First-principles data

## amorphous In-Ga oxide (In:Ga = 3:1), O atom (bonded to 3 Ga; 3.66 Å from the defect) at interstitial H (charge +1; as a hydroxyl; nearest metals Ga at 2.4 Å, In at 2.5 Å, Ga at 2.5 Å, In at 2.6 Å and In at 3.3 Å)
HSE06 on r2SCAN geometries results
remark: such values missed their lab check; a learned potential made the glass
NQCC C_Q for ¹⁷O: 3.75 MHz

## CdMo6Se8 (R-3), r2SCAN structure
PBEsol + Boltzmann transport with a constant mean free path results
remark: the same calculation in r2SCAN missed its lab check
ordinary low-field Hall coefficient RH for B ∥ a at 295 K (negative for electrons): 6.44 ×10⁻¹⁰ m³/C
295 K low-field ordinary Hall coefficient (B along c, electrons negative, holes positive): 4.90 ×10⁻¹⁰ m³/C
ordinary Hall coefficient R0 in the weak-field limit at 295 K, averaged over directions (negative for electron-like carriers): 5.93 ×10⁻¹⁰ m³/C

## zinc-blende SiGe (F-43m), substitutional Cu on the Si site (CuSi), an ordered alloy, charge 0, spin 1/2, about Cs symmetry, nucleus: Si with 4 Ge at 2.40 Å, 6.07 Å from the atom with the most spin
DD-PBE0 on HSE06 geometries results
remark: not the lowest state that a search found; not HSE06's ground state; probably depends on the cell's size; a mean over unlike nuclei or directions; sensitive to the k-mesh
Voronoi spin population of the atom: 0.015 electrons

## additional C atom in a-Ti42Si8N50, averaged over supercells, no ZPE correction
PBEsol on rescaled r2SCAN geometries results
remark: not checked against measurements; a site's energy may be too low, if the glass itself settled; a learned potential made the glass
solution energy at the most stable site (per atom, from diamond): -0.54 eV

## the gas-phase reaction BiEt3 → BiHEt2 + C2H4
transition-state theory on CCSD(T)//PBE0-D3(BJ) results
remark: not checked against measurements
log10 of the first-order rate coefficient at the high-pressure limit, in s⁻¹, at 200 °C: -10.7
log10 of the first-order rate coefficient at the high-pressure limit, in s⁻¹, at 300 °C: -6.4
log10 of the first-order rate coefficient at the high-pressure limit, in s⁻¹, at 400 °C: -3.4

## clean ruthenium (0001) surface, reaction Ru(PhEt)(Et-chd) → Ru(PhEt)* + Et-chd* (Ru(PhEt)(Et-chd) = (1-ethyl-1,4-cyclohexadiene)(ethylbenzene)ruthenium) at a full inhibitor layer of 3-hexyne (bound by hexyne → C6H9* + ½ H2; 3.2 per nm²), lateral cell area 1.57 nm², under 10 Pa of gas
transition-state theory on rev-vdW-DF2//r2SCAN+rVV10 results
remark: not checked against measurements; a structure isn't fully relaxed; from a constrained structure, not a true saddle; its electronic state is in doubt; the inhibitors move aside, over an unknown barrier; with estimated vibrations
Arrhenius parameter Ea for the rate constant from the adsorbed state at 250 °C: 8.10 eV
log10 of the rate constant from the adsorbed state in s⁻¹ at 250 °C: -63.1
log10 of the reaction probability per surface collision at 250 °C: -76.8

## amorphous SiO2 surface with OH at an areal density of 4.1 nm⁻², B atom (bonded to 3 Cl, and to O of the surface) of intact adsorbed BCl3, surface concentration Γ = 0.69 nm⁻²
r2SCAN ΔSCF on r2SCAN+rVV10 geometries results
remark: its lab check passed, but had no case like this; one small patch, and a learned potential made the glass; the surface is metastable, as it has a lower form
B 1s core-level binding energy (CLBE, from the surface's pre-adsorption vacuum level, aligned to one measured peak): 199.11 eV

## C adsorbed on free-standing monolayer 1T-HfS2
DFT-HSE06 results
remark: the same atoms are lower as another defect; not checked against measurements
formation energy when neutral (from graphite): 4.52 eV

## the gas-phase reaction MoHF4 → MoF3 + HF
transition-state theory on CCSD(T)//PBE0-D3(BJ) results
remark: not checked against measurements; the products need a change of spin
log10 of the first-order rate coefficient at the high-pressure limit, in s⁻¹, at 200 °C: -2.9
log10 of the first-order rate coefficient at the high-pressure limit, in s⁻¹, at 300 °C: 0.0
log10 of the first-order rate coefficient at the high-pressure limit, in s⁻¹, at 400 °C: 2.0

## Ta in place of one Nb atom 2.2 Å below the Nb(110) surface
rev-vdW-DF2 results
signed vertical distance of Ta above the clean slab's top atoms: -2.24 Å
off-centre displacement of the tantalum atom: 0.01 Å
shortest Ta–Nb distance: 2.80 Å
partial charge on Ta from Bader analysis: 0.01 e
maximum host-atom displacement: 0.04 Å

## Sr- and W-codoped o-ZrO2 (Pca2₁), Sr at 3.12% and W at 3.12% of the cation sublattice, fully relaxed (zero stress), one Zr30SrWO64 SQS realization, single ferroelectric domain, Voigt axes 1 ∥ long lattice vector and 3 ∥ P counted from fluorite
DFT-HSE06 results
remark: not checked against measurements
e33: -1.89 C m⁻²
e31: -3.23 C m⁻²
e32: -2.15 C m⁻²
e15: -0.47 C m⁻²
e24: 0.62 C m⁻²

## gas-phase reaction W(CO)5(PH3) → W(CO)4(PH3) + CO
ωB97M(2)//PBE0-D3(BJ) results
remark: this method missed its lab check
DH_298 (bond dissociation enthalpy): 196.3 kJ mol⁻¹

## gas-phase reaction Ti(iPr)(NMe2)3 → Ti(NMe2)3 + iPr
a collision-limit estimate on CCSD(T)//PBE0-D3(BJ) results
remark: not checked against measurements
upper bound on log10(k∞/s⁻¹) at 200 °C: -7.9
upper bound on log10(k∞/s⁻¹) at 300 °C: -3.1
upper bound on log10(k∞/s⁻¹) at 400 °C: 0.3

## Y/1H-TaS2 free-standing monolayer with one S2 double vacancy, both S atoms of a column removed (one Y atom), transition-state structure for through-plane migration across the sheet
rev-vdW-DF2 results
ΔE_def(sheet): 2.85 eV

## clean platinum (111) surface, MoCl5 adsorbed on a full inhibitor layer of acetic acid (bound by AcOH → C2H3O2* + ½ H2; 7.2 per nm²), lateral cell area 1.67 nm², under 10 Pa of gas
transition-state theory on rev-vdW-DF2//r2SCAN+rVV10 results
remark: not checked against measurements; each molecule is taken to wait as the bound ion; the adsorbed precursor is ionized, so this holds only at about one per cell; with estimated vibrations
log10 θeq of the intact molecule at 400 °C, neglecting reactions: -5.1

## the reaction Ir(cyclo[CCHCHCHCH])(CO)2* → Ir(CO)2* + cyclo[CCHCHCHCH]* on Ir(111)
RPBE//rev-vdW-DF2 results
Ea from the adsorbed reactant: 0.62 eV

## a-Si3N4 with 4.3 NH2/nm² and 4.3 NH/nm², MoO2Cl2 adsorbed on a full inhibitor layer of CF3C2H4SH (bound by CF3C2H4SH + NH2* → C3H4SF3* + NH3; 3.4 per nm²), less one molecule per cell,, lateral cell area: 1.16 nm²
rev-vdW-DF2//r2SCAN+rVV10 results
remark: not checked against measurements; one patch of a glass that a learned potential made; the reference layer relaxed to a lower form; the slab has a lower form
molecular ΔE_ads (negative for binding): -0.67 eV

## diamond cubic Si (Fd-3m), Zn–Cu complex (Zn_Si–Cu_i), charge +1, spin 1, about C3v symmetry, nucleus: Si with 4 Si at 2.35 to 2.37 Å, 2.35 Å from the atom with the most spin, mean of 6 alike
PBEsol on HSE06 geometries results
remark: the ground state is unsure; probably depends on the cell's size; the isotropic part lacks core polarization
Si-29 contact hyperfine constant: -0.87 MHz
anisotropic part b of the silicon-29 hyperfine interaction (where A∥ = a + 2b): -1.40 MHz

## gas-phase reaction cyclo[CH2CH2CH2CH2CH2CH2CHCH] → cyclo[CH2CH2CH2CHCH2CH2CHCH] + H
optB88-vdW//PBE0-D3(BJ) results
remark: not checked against measurements
reaction enthalpy ΔrH at T = 298 K: 374.5 kJ mol⁻¹

## Cl_Sc at the Σ5 (210)[001] STGB in L1₂ Al3Sc, 1.12 nm² per solute atom
RPBE results
remark: not checked against measurements; the solute relaxes over 1 Å off that site
E_seg at the most stable segregation site, relative to a substitutional site in bulk Al3Sc (negative if bound): -1.02 eV

## trisilylamine adsorbed on a free sheet of graphene, molecularly adsorbed at 0.77 per nm²
r2SCAN+rVV10 results
shortest nonbonded distance from Si of the adsorbed species to C of the substrate surface: 3.55 Å

## gaseous TeF3⁻, singlet, anion of: tellurium trifluoride
ωB97X-D3(BJ) results
Hirshfeld atomic charge of Te: 0.09 e
least positive Hirshfeld partial charge among the fluorine atoms: -0.40 e
highest Hirshfeld charge on any F atom: -0.28 e

## OsAl (Pm-3m), H trapped at a vacancy of Al, H next to 1 Os and 3 Al, one Os atom moved from its own site to a site of Al
DFT-r2SCAN results
remark: not checked against measurements; the lone vacancy reconstructs, with one Os atom moved from its own site to a site of Al
vacancy trapping energy of interstitial hydrogen neglecting zero-point energy (positive when trapping is favorable): 0.88 eV
Eb of interstitial H to the vacancy (with ZPE, Eb > 0 for attraction): 0.92 eV

## Ni2Al3 (P-3m1), vacant Al site (VAl)
RPBE + transition-state theory with r2SCAN vibrations results
remark: the same calculation in r2SCAN missed its lab check on diffusion in compounds
log10 D_defect (cm²/s) at 300 °C, in-plane (⊥ c): -7.5

## V_O with added S near the a-SiO2/a-InGaZnO4 interface (model 2), 0.5 angstroms inside the InGaZnO4 (amorphous) from interface 1
TASK results
remark: one site in one model; one charge is only metastable; the glass itself may hold the carrier; includes a wider rearrangement of the stack; an unsure charge correction; the same calculation in HSE06 missed its lab check
+3/+2 CTL referenced to the VBM of amorphous InGaZnO4: -0.08 eV

## InGaZnO4 in the amorphous phase, Zn atom (bonded to 4 O; 3.61 Å from the defect) at an O vacancy (charge 0; the missing O was bonded to 3 In and 1 Zn; nearest metals In at 1.3 Å, In at 2.1 Å, Zn at 2.2 Å, In at 2.9 Å and Ga at 3.0 Å)
LAK on r2SCAN geometries results
remark: such values missed their lab check; a learned potential made the glass; the sign means little, as η is near 1
nuclear quadrupole coupling constant C_Q of ⁶⁷Zn: -11.7 MHz

## the reaction ZrCl* → Zr* + Cl* on Si-terminated ZrSi2(021) (axes c < a < b)
r2SCAN+rVV10//rev-vdW-DF2 results
remark: the same calculation in rev-vdW-DF2 missed its lab check
Ea from the adsorbed reactant: 1.50 eV

## the aqueous cleavage of the Si-O bond of SiF3-OGe(OH)3 (a cluster model of SiGe's oxide) by OH⁻, 3 further explicit waters, etchant at 1 mol/L, associative path
ωB97M-V/C-PCM//B3LYP-D4 results
remark: this method missed its lab check; the vibrations don't confirm a saddle
Gibbs free energy change at 25 °C on going from the separated reactants to transition state 4 (breaking of the Si-O bond): -26.3 kJ mol⁻¹

## gaseous WO, name: tungsten monoxide
CCSD(T)//ωB97X-D3(BJ) results
remark: not checked against measurements; includes a large, rough spin-orbit shift
VDE (anion): 0.99 eV

## baddeleyite-type HfO2, C interstitial (C_i), overall spin moment 0 μB when the defect charge is +2, 1 μB when it is +1
DFT-r2SCAN results
remark: such barriers missed their lab check, and real ones can be far lower
Eb (Marcus), electron capture, q = +2: 0.04 eV

## the reaction Nb(cyclo[CCHCHCHCH])* → Nb* + cyclo[CCHCHCHCH]* on Si-terminated NbSi2(10-12)
r2SCAN+rVV10//rev-vdW-DF2 results
remark: the same calculation in rev-vdW-DF2 missed its lab check; the surface itself rearranges; a much lower path may exist; DFT didn't follow the whole path; the saddle is mainly another motion than the bond's breaking
Ea from the adsorbed reactant: 2.89 eV

## Mo_5 supported on single-layer h-BN, unreacted with the surface
DFT-PBEsol results
remark: the same calculation in r2SCAN+rVV10 missed its lab check
energy of the heaped or upright form less the flat-lying form: -1.30 eV